wolframite-type scandium niobate in P2/c, #13, (010) slab / DFT-r2SCAN / ionization potential 7.34 eV
dichromium carbide in Pbcn, #60 / DFT-r2SCAN / heat of formation 0.00 eV per atom